Simulation summary

Q: What does r2SCAN meta-GGA give for an O atom (of a hydroxyl; neighbours Ga at 1.94 Å (which has 5 O), Zn at 2.03 Å (4 O); H at 0.968 Å; 0.97 Å from the defect) at interstitial H (charge +1; as a hydroxyl; nearest metals Ga at 2.5 Å, Zn at 2.5 Å, Zn at 2.6 Å, Zn at 2.7 Å and In at 2.8 Å) in amorphous 1:1:4 indium-gallium-zinc oxide (remark: not checked against measurements; a learned potential made the glass; without the cell's charged background, about 0.2 eV higher per unit of positive charge; with the core hole its sign may differ)?
A: The initial-state O 1s core-level shift (CLS) from the mean O binding energy in the defect-free film is 0.93 eV and the O 1s binding energy shift without final-state effects, relative to the same atom in the absence of the defect is 1.22 eV.

Task: estimate the r2SCAN meta-GGA result for an O atom (bonded to 2 Ga and 2 Zn; 2.79 Å from the defect) at an O vacancy holding two H (charge +2; as one H on metal and a hydroxyl; the missing O was bonded to 1 Ga and 3 Zn; nearest metals Ga at 1.7 Å, Zn at 2.1 Å, Zn at 2.2 Å, Zn at 2.7 Å and Ga at 3.0 Å) in amorphous 1:3:2 indium-gallium-zinc oxide (remark: not checked against measurements; a learned potential made the glass; includes a lasting rearrangement of the glass; without the cell's charged background, about 0.2 eV higher per unit of positive charge; with the core hole its sign may differ).
Answer: initial-state O 1s core-level shift (CLS) from the mean O binding energy in the defect-free film 0.13 eV and O 1s binding energy shift without final-state effects, relative to the same atom in the absence of the defect 0.08 eV

Task: estimate the r2SCAN meta-GGA result for an O atom (bonded to 3 Ga; 2.82 Å from the defect) (the lower in shift of 2 such) at an O vacancy (charge 0; the missing O was bonded to 3 Ga; nearest metals Ga at 1.4 Å, Ga at 1.6 Å, Ga at 2.1 Å, Ga at 3.0 Å and Ga at 3.4 Å) in Ga2O3 in the amorphous phase (remark: not checked against measurements; a learned potential made the glass; with the core hole its sign may differ).
Answer: initial-state O 1s core-level shift (CLS) from the mean O binding energy in the defect-free film -0.19 eV and O 1s binding energy shift without final-state effects, relative to the same atom in the absence of the defect -0.09 eV

Q: What does r2SCAN meta-GGA give for an O atom (neighbours Ga at 1.91 Å (which has 4 O), Ga at 1.94 Å (5 O), In at 2.17 Å (4 O); 3.69 Å from the defect) at interstitial H (charge -1; as H on metal; nearest metals In at 1.8 Å, Zn at 2.1 Å, In at 2.8 Å, Ga at 3.1 Å and Zn at 3.3 Å) in amorphous phase of InGaZnO4 (270 K/ps quench) (remark: not checked against measurements; a learned potential made the glass; usually not the lowest form at this charge; includes a lasting rearrangement of the glass; without the cell's charged background, about 0.2 eV higher per unit of positive charge; with the core hole its sign may differ)?
A: The initial-state O 1s core-level shift (CLS) from the mean O binding energy in the defect-free film is 0.06 eV and the O 1s binding energy shift without final-state effects, relative to the same atom in the absence of the defect is 0.49 eV.

Task: estimate the r2SCAN meta-GGA result for an O atom (bonded to 4 In; to 3 In without the defect; 3.47 Å from the defect) at an O vacancy holding one H (charge +1; as H on metal; the missing O was bonded to 4 In; nearest metals In at 2.1 Å, In at 2.1 Å, In at 2.4 Å, In at 2.5 Å and In at 3.6 Å) in amorphous oxide of In and Zn in the atomic ratio 1:1 (remark: not checked against measurements; a learned potential made the glass; without the cell's charged background, about 0.2 eV higher per unit of positive charge; with the core hole its sign may differ).
Answer: initial-state O 1s core-level shift (CLS) from the mean O binding energy in the defect-free film -0.25 eV and O 1s binding energy shift without final-state effects, relative to the same atom in the absence of the defect 0.00 eV

Task: estimate the r2SCAN meta-GGA result for an O atom (bonded to 1 In, 2 Ga and 1 Zn; 2.86 Å from the defect) at interstitial H (charge -1; as a hydroxyl; nearest metals Ga at 2.5 Å, Ga at 2.6 Å, Zn at 2.6 Å, In at 2.8 Å and Ga at 2.8 Å) in amorphous 1:2:1 indium-gallium-zinc oxide (remark: not checked against measurements; a learned potential made the glass; it may ionize in a larger cell; metals trap two of the electrons, and in HSE06 such forms are almost never as stable as charge +1; without the cell's charged background, about 0.2 eV higher per unit of positive charge; with the core hole its sign may differ).
Answer: initial-state O 1s core-level shift (CLS) from the mean O binding energy in the defect-free film 0.35 eV and O 1s binding energy shift without final-state effects, relative to the same atom in the absence of the defect 0.01 eV

Task: estimate the r2SCAN meta-GGA result for an O atom (bonded to 1 In, 1 Ga and 1 Zn; 3.12 Å from the defect) at an O vacancy (charge +2; the missing O was bonded to 1 In and 2 Ga; nearest metals In at 2.1 Å, Ga at 2.6 Å, Ga at 2.7 Å, Zn at 3.2 Å and In at 3.3 Å) in amorphous In-Ga-Zn oxide (In:Ga:Zn = 2:1:1) (remark: not checked against measurements; a learned potential made the glass; without the cell's charged background, about 0.2 eV higher per unit of positive charge; with the core hole its sign may differ).
Answer: initial-state O 1s core-level shift (CLS) from the mean O binding energy in the defect-free film -0.15 eV and O 1s binding energy shift without final-state effects, relative to the same atom in the absence of the defect -0.28 eV

Task: estimate the r2SCAN meta-GGA result for an O atom (bonded to 2 In and 1 Ga; 3.77 Å from the defect) at an O vacancy holding two H (charge 0; as two H on metals; the missing O was bonded to 2 In, 1 Ga and 1 Zn; nearest metals In at 1.8 Å, Ga at 2.1 Å, Zn at 2.4 Å, In at 2.4 Å and In at 3.4 Å) in amorphous In-Ga-Zn oxide (In:Ga:Zn = 2:3:1) (remark: not checked against measurements; a learned potential made the glass; with the core hole its sign may differ).
Answer: initial-state O 1s core-level shift (CLS) from the mean O binding energy in the defect-free film 0.06 eV and O 1s binding energy shift without final-state effects, relative to the same atom in the absence of the defect -0.01 eV

Task: estimate the r2SCAN meta-GGA result for an O atom (bonded to 3 In and 1 Zn; 2.63 Å from the defect) at an O vacancy holding two H (charge 0; as two H on metals; the missing O was bonded to 3 In; nearest metals In at 2.0 Å, In at 2.1 Å, In at 2.3 Å, In at 2.8 Å and In at 3.3 Å) in amorphous oxide of In and Zn in the atomic ratio 5:1 (remark: not checked against measurements; a learned potential made the glass; with the core hole its sign may differ).
Answer: initial-state O 1s core-level shift (CLS) from the mean O binding energy in the defect-free film -0.13 eV and O 1s binding energy shift without final-state effects, relative to the same atom in the absence of the defect -0.11 eV

Task: estimate the r2SCAN meta-GGA result for an O atom (of a hydroxyl; neighbours Ga at 1.87 Å (which has 4 O), Zn at 1.93 Å (4 O); H at 1.012 Å; 1.01 Å from the defect) at interstitial H (charge +1; as a hydroxyl; nearest metals Zn at 2.3 Å, Ga at 2.4 Å, Ga at 2.7 Å, Zn at 2.9 Å and Zn at 3.1 Å) in amorphous 1:1:2 indium-gallium-zinc oxide (remark: not checked against measurements; a learned potential made the glass; includes a lasting rearrangement of the glass; without the cell's charged background, about 0.2 eV higher per unit of positive charge; with the core hole its sign may differ).
Answer: initial-state O 1s core-level shift (CLS) from the mean O binding energy in the defect-free film 0.78 eV and O 1s binding energy shift without final-state effects, relative to the same atom in the absence of the defect 0.98 eV

Q: What does r2SCAN meta-GGA give for an O atom (bonded to 3 In; 2.47 Å from the defect) at an O vacancy holding two H (charge +2; as one H on metal and a hydroxyl; the missing O was bonded to 3 In; nearest metals In at 1.8 Å, In at 2.5 Å, In at 2.7 Å, Zn at 3.3 Å and In at 3.5 Å) in amorphous 3:1:1 indium-gallium-zinc oxide (remark: not checked against measurements; a learned potential made the glass; without the cell's charged background, about 0.2 eV higher per unit of positive charge; with the core hole its sign may differ)?
A: The initial-state O 1s core-level shift (CLS) from the mean O binding energy in the defect-free film is -0.39 eV and the O 1s binding energy shift without final-state effects, relative to the same atom in the absence of the defect is -0.12 eV.

Q: What does r2SCAN meta-GGA give for an O atom (bonded to 2 Ga and 2 Zn; 2.98 Å from the defect) at an O vacancy holding one H (charge -1; as H on metal; the missing O was bonded to 3 Ga; nearest metals Ga at 1.8 Å, Ga at 2.4 Å, Ga at 2.5 Å, Ga at 2.6 Å and Zn at 3.0 Å) in amorphous oxide of Ga and Zn in the atomic ratio 2:1 (remark: not checked against measurements; a learned potential made the glass; metals trap two of the electrons, and in HSE06 such forms are almost never as stable as charge +1; without the cell's charged background, about 0.2 eV higher per unit of positive charge; with the core hole its sign may differ)?
A: The initial-state O 1s core-level shift (CLS) from the mean O binding energy in the defect-free film is -0.06 eV and the O 1s binding energy shift without final-state effects, relative to the same atom in the absence of the defect is -0.15 eV.